DFT results

Calculations on TiNbO4 (I-4m2) with rSCAN yield an electronic density of states at the Fermi level N(E_F) of 0.464 states/eV per atom, a spin polarization near the Fermi level of 76.94 % and a maximum local spin moment of 0.419 Bohr magnetons.